{"compound": "Zn-Si co-doped wurtzite AlN with 16.7% Zn and 16.7% Si on the cation sites", "system": "biaxially strained (-2%) (0001) film, single Al32Zn8Si8N48 SQS, coherent polarization reversal through the layered hexagonal phase", "method": "GGA-PBEsol", "remark": "the same calculation in r2SCAN+rVV10 missed its lab check; real films switch at far lower fields", "intrinsic coercive field from the path's steepest slope (forward) [MV/cm]": 49.9, "intrinsic coercive field from the path's steepest slope (backward) [MV/cm]": 51.4}
{"compound": "(CH3)3CNH2(a) → CH3C(CH2)(CH3)NH2(a) + H(a) on the Ru(0001) surface with a preadsorbed chlorine density of 5.9 atoms/nm²", "system": "lateral cell area: 1.02 nm²", "method": "r2SCAN+rVV10//rev-vdW-DF2", "remark": "the same calculation in rev-vdW-DF2 missed its lab check on clean surfaces' barriers", "activation barrier from the adsorbed reactant [eV]": 0.93, "energy of the transition state less that on the clean surface, both relative to the gas [eV]": 0.52}
{"compound": "rutile TiO2", "space_group": "P42/mnm", "system": "vanadium (V, which isn't a vacancy) on Ti's site, charge 0, spin 1/2, about C2v symmetry, nucleus: Ti with 6 O at 1.90 to 2.01 Å, 2.92 Å from the atom with the most spin, mean of 2 alike", "method": "PBEsol on HSE06 geometries", "remark": "hardly checked against measurements for such a metal; its structure isn't quite that of the measured centre", "isotropic ⁴⁷Ti hyperfine coupling a [MHz]": -5.41, "axial ⁴⁷Ti hyperfine coupling b (A∥ = a + 2b) [MHz]": -0.19}
{"compound": "glassy In2O3", "system": "O atom (bonded to 3 In at 2.07 to 2.16 Å), quenched, defect-free, sample ID 7", "method": "r²SCAN", "remark": "such values missed their lab check; a learned potential made the glass", "quadrupole coupling C_Q of ¹⁷O [MHz]": 5.07, "field-gradient asymmetry η": 0.23}
{"compound": "monoclinic HfO2", "space_group": "#14", "system": "substitutional tungsten on the hafnium site adjacent to substitutional aluminum on the hafnium site, charge 0, spin 1/2, about C1 symmetry, nucleus: O with 1 W at 2.16 Å, 2 Hf at 2.16 to 2.37 Å, 1 Al at 2.18 Å and 1 O at 2.47 Å, 2.16 Å from the atom with the most spin", "method": "HSE", "isotropic ¹⁷O hyperfine coupling a [MHz]": 0.55, "axial ¹⁷O hyperfine coupling b (A∥ = a + 2b) [MHz]": -3.97, "quadrupole coupling eQVzz/h of ¹⁷O [MHz]": 2.22, "field-gradient asymmetry η": 0.86, "net spin on the atom (in its Voronoi cell) [electrons]": 0.022, "net p spin on the atom (in its PAW sphere) [electrons]": 0.004}
{"compound": "amorphous gallium-zinc oxide (5:1 Ga:Zn)", "system": "Ga atom (bonded to 5 O; 3.59 Å from the defect) at an O vacancy holding two H (charge 0; as two H on metals; the missing O was bonded to 3 Ga; nearest metals Ga at 1.9 Å, Ga at 2.1 Å, Ga at 2.6 Å, Ga at 3.0 Å and Ga at 3.4 Å)", "method": "r²SCAN", "remark": "not checked against measurements; a learned potential made the glass; with the core hole its sign may differ", "initial-state Ga 1s binding-energy shift (relative to its element's mean in the defect-free film) [eV]": -0.37, "initial-state Ga 1s binding-energy shift (relative to the same atom without the defect) [eV]": -0.06}
{"compound": "the transition state for diffusion of N into the Co/Si-terminated CoSi(100) surface", "system": "the most weakly bound atom of an adsorbed layer of 5.1 N atoms/nm² (4 per cell), with the others left on the surface, between its most stable site on the surface and that up to 2.15 Å deep", "method": "rev-vdW-DF2", "remark": "the saddle leads to a state with a displaced host atom", "vibrational frequency of N in the fixed host (lower of two modes across the path) [cm⁻¹]": 242, "vibrational frequency of N in the fixed host (higher of two modes across the path) [cm⁻¹]": 769}
{"compound": "reaction 5 Ti(N(CH3)2)4(g) + 3 SiH3CH3(g) → Ti5Si3(s) + 20 CH3NCH2(g) + 13 H2(g) + 3 CH4(g)", "method": "ωB97M(2) with measured sublimation enthalpies and rev-vdW-DF2's formation energy of the solid", "remark": "the same calculation in ωB97M-V missed its lab check", "reaction enthalpy at 298 K [eV]": 21.57}
{"compound": "F at the coincidence interface of Ru(0001) with two sheets of graphene", "system": "one solute atom per 0.82 nm², matched at 13:16 surface cells, rotated by 13.9°, graphene strained by -1% and -1%", "method": "r2SCAN+rVV10", "remark": "not checked against measurements; an idealized interface, with no sites tried inside the graphene", "free-surface segregation energy from a substitutional site in bulk Ru (negative if bound) (solute on the Ru fracture surface) [eV]": -5.17}
{"compound": "hydroxylated α-Al2O3(0001) surface with 15.3 bridging OH groups per nm²", "system": "band of the rock of CH3 bonded to Al (the higher in wavenumber of 2 such; 2 modes per cell) at the reacting site after the step O-SiMe3* + AlMe3 → O-AlMe2* + SiMe4 (earlier: SiMe3(NMe2) binds at O-H and loses NMe2 as HNMe2), A_cell = 1.4 nm²", "method": "rev-vdW-DF2", "remark": "such values missed their lab check in r2SCAN+rVV10; the product may have lower forms", "harmonic wavenumber (intensity-weighted mean) [cm-1]": 716}
{"compound": "W", "space_group": "Im-3m", "system": "solute Sn on the (110) surface, unreconstructed, with the step along [1-11], on the vicinal (5 4 -1) surface with terraces 11.6 Å wide, one Sn per 8.2 Å of step, relative to Sn in place of a top-layer W atom in the terrace's middle", "method": "GGA-PBEsol", "remark": "not checked against measurements", "site energy (in place of a step-edge W atom) [eV]": -0.42, "site energy (attached to the step as an adatom, with the extra W atom at the bulk's energy) [eV]": -0.43, "site energy (as an adatom on the terrace, with the extra W atom at the bulk's energy) [eV]": 0.34}
{"compound": "α-cristobalite SiO2(101) surface with 4.9 single silanol groups per nm²", "system": "band of the Si-O stretch of OH bonded to Si (mixed with the motion of the slab's own bonds; one mode per cell) at the reacting site before the step O-HfBr3* + H2S → O-HfBr2(SH)* + HBr (earlier: HfBr4 binds at O-H and loses Br as HBr), A_cell = 1.6 nm²", "method": "GGA-PBEsol", "remark": "not checked against measurements; rough, from few k-points", "infrared intensity (per cell, summed over both in-plane directions) [km/mol]": 50}
{"compound": "Ta5N6", "space_group": "P63/mcm", "system": "Zr migration by the interstitial mechanism", "method": "RPBE on r2SCAN geometries", "remark": "not checked against measurements; a lower path may be missing; may be a little too low, as the path may rely on the cell's periodic images", "migration barrier (along [001]) [eV]": 6.21, "upper bound on the migration barrier (in all three dimensions) [eV]": 6.62, "solution energy at the highest saddle (against bulk Zr) [eV]": 6.47, "migration barrier as a true interstitial, never resting on a host atom's site [eV]": 14.33}
{"compound": "Si(110) surface with each topmost Si atom bonded to one F atom", "system": "etch step (*Si)(*SiF)2SiF + Cl(g) → (*Si)(*SiF)SiClF + *SiF• (Cl• breaking the Si-Si chain bond), 1.25 nm² slab model", "method": "RPBE//r2SCAN+rVV10", "remark": "r2SCAN+rVV10 missed its lab check on barriers; a barrierless path may exist; a lower path may exist; any barrier to the etchant's arrival is left out; other bonds change too; semilocal DFT tends to lower or remove radicals' barriers; the saddle covers only a later part of the step; the saddle covers only part of the step; the saddle may be that of another motion", "reverse barrier [eV]": 0.87}
{"compound": "wurtzite GaN", "space_group": "P63mc", "system": "Fe on Ga's site next to Sn on Ga's site, charge 0, spin 2, about Cs symmetry, nucleus: Ga with 4 N at 1.91 to 1.96 Å, 3.13 Å from the atom with the most spin, mean of 2 alike", "method": "DD-PBE0 on HSE06 geometries", "quadrupole coupling eQVzz/h of ⁶⁹Ga [MHz]": -10.0, "net spin on the atom (in its Voronoi cell) [electrons]": 0.009}
{"compound": "NiSi2", "space_group": "#225", "system": "Cd solute, chemical potentials bounded by the elemental phases or spontaneous vacancy formation, competing compounds not considered", "method": "optB86b-vdW on r2SCAN geometries", "remark": "the same calculation in r2SCAN missed its lab check; this route is in doubt", "equilibrium activation energy of diffusion by Si vacancies, from its most stable site (Ni-rich) [eV]": 1.29, "equilibrium activation energy of diffusion by Si vacancies, from its most stable site (Si-rich) [eV]": 1.78}
{"compound": "amorphous indium-zinc oxide (1:1 In:Zn)", "system": "O atom (bonded to 1 In and 3 Zn at 1.95 to 2.14 Å), quenched, defect-free, sample ID 6", "method": "HSE06 on r2SCAN geometries", "remark": "such values missed their lab check; a learned potential made the glass", "quadrupole coupling C_Q of ¹⁷O [MHz]": 1.58}
{"compound": "a free-standing (101) film of 6 cation layers cut from tetragonal (P42/nmc) ZrO2", "system": "indexed on a 3.6 × 3.6 × 5.2 Å cell, bare, doped with 1 Ba for Zr and 1 O vacancy per 45 Å² cell, dopants in the middle layers", "method": "one-shot HSE06 on r2SCAN+rVV10 orbitals and geometries", "remark": "not checked against measurements; includes the doped film's leaving its phase; the k-mesh can miss a band edge", "ionisation energy (face with the higher vacuum level) [eV]": 7.94, "ionisation energy (face with the lower vacuum level) [eV]": 7.49, "electron affinity (face with the higher vacuum level) [eV]": 2.65, "electron affinity (face with the lower vacuum level) [eV]": 2.20, "calculated band gap (counting any surface states) [eV]": 5.29}
{"compound": "O interstitial near the interface between Al2O3 and Ga-terminated GaAs(001)", "system": "1.4 Å into the amorphous Al2O3 from interface 2, the lower cation-terminated (001) face of GaAs against Al2O3, bonded to 1 Al + 1 O at charge 0, bonded to 1 Al + 1 Ga at charge -2", "method": "HSE", "remark": "one site in one model; one charge is only metastable; this method missed its lab check", "transition level above valence band of GaAs (0/-2) [eV]": -0.33, "transition level below conduction band of GaAs (0/-2) [eV]": 1.58, "transition level above valence band of amorphous Al2O3 (0/-2) [eV]": 2.43, "transition level below conduction band of amorphous Al2O3 (0/-2) [eV]": 3.01}
{"compound": "ZrB2", "space_group": "P6/mmm", "system": "Y migration by the vacancy mechanism, on Zr's site, paired with a vacancy of Zr", "method": "RPBE on r2SCAN geometries", "remark": "not checked against measurements; activation energies built on it missed their lab check", "migration barrier (within the (001) plane) [eV]": 5.80, "upper bound on the migration barrier (in all three dimensions) [eV]": 8.36, "top of the highest hop in which the guest moves (above the lowest guest-vacancy pair) [eV]": 4.65}
{"compound": "TaC", "space_group": "#225", "system": "freestanding 0.22 nm (100) film, 1 atom thick, at 300 K, current in the [001] direction", "method": "r²SCAN", "remark": "not checked against measurements; magnetic here, unlike the bulk, perhaps spuriously", "ballistic conductance per width (Fermi level shifted by -0.2 eV) [G₀/nm]": 1.32, "ballistic conductance per width (Fermi level shifted by -0.1 eV) [G₀/nm]": 1.31, "ballistic conductance per width (Fermi level shifted by +0.1 eV) [G₀/nm]": 1.00, "ballistic conductance per width (Fermi level shifted by +0.2 eV) [G₀/nm]": 0.925}
{"compound": "amorphous In-Ga oxide (In:Ga = 1:2)", "system": "O atom (bonded to 3 In and 1 Ga at 2.10 to 2.28 Å), defect-free, quenched sample 4", "method": "HSE06 on r2SCAN geometries", "remark": "such values missed their lab check; a learned potential made the glass", "quadrupole coupling C_Q of ¹⁷O [MHz]": 3.82}
{"compound": "galena (PbS)", "system": "ruthenium interstitial", "method": "HSE", "remark": "a lower state may be missing; spin-orbit coupling matters here, and is left out; less sure for a partly filled d or f shell; a charge may not be stable; this method missed its lab check", "transition level above valence band (+3/+2) [eV]": 0.20, "transition level below conduction band (+3/+2) [eV]": 0.60}
{"compound": "Si0.5Ge0.5(100), with OH on each dimer's Si and H on its Ge, on alternate sides of the row", "system": "band of the symmetric N-C stretch of CH3 bonded to N (3 modes per cell) at the reacting site after the step O-H* + Hf(NMe2)4 → O-Hf(NMe2)3* + HNMe2, 1.2 nm² cell", "method": "GGA-PBEsol", "remark": "not checked against measurements; one random arrangement of the alloy; the product may have lower forms", "infrared intensity (per cell, field normal to the surface) [km/mol]": 200}